| Crystal | Space group | Case | Theory | Result |
|---|---|---|---|---|
| GaAl6NAs6 | Cm | +2.4% uniaxial strain along [100], other dimensions held | r²SCAN | directionally averaged hole effective mass (harmonic mean) 0.367 m0; strain energy E$_{s}$ 4.588 meV/atom; uniaxial stress σ (positive in tension) 2.960 GPa |
| Ag4SiGeS6 | P1 | +1% uniaxial strain along [100] | GGA-PBEsol | directionally averaged hole effective mass (harmonic mean) 0.436 m0; strain energy E$_{s}$ 0.321 meV/atom; uniaxial stress σ (positive in tension) 0.531 GPa |
| monoclinic Hf$_{2}$N$_{2}$O | C2/m | +2% (001) biaxial strain | r²SCAN | directionally averaged hole effective mass (harmonic mean) 0.899 m0; average in-plane stress (σ$_{xx}$ + σ$_{yy}$)/2 (tensile > 0) 7.852 GPa |
| orthorhombic Sc$_{2}$NbSbO$_{8}$ | Cmmm | using the Sc$_{2}$BiSbO$_{8}$ cell parameters | r²SCAN | directionally averaged hole effective mass (harmonic mean) 1.974 m0; Hill-averaged shear modulus G$_{H}$ 93.28 GPa; VRH Young's modulus 234.9 GPa; VRH Poisson's ratio 0.259; aggregate compressional wave velocity V$_{P}$ 7.719 km s⁻¹ |